Crystal; Space group; System; Functional; Remark; Quadrupole coupling eQVzz/h of ¹⁷O [MHz]; Net spin on the atom (in its Voronoi cell) [electrons]
monoclinic HfO2; P2_1/c, No. 14; Mg-Ta pair (Mg_{Hf}–Ta_{Hf}), charge 0, spin 1/2, about C1 symmetry, nucleus: O with 3 Hf at 2.04 to 2.18 Å, 2.73 Å from the atom with the most spin; r2SCAN on HSE06 geometries; this charge is never the stable one; 1.22; 0.058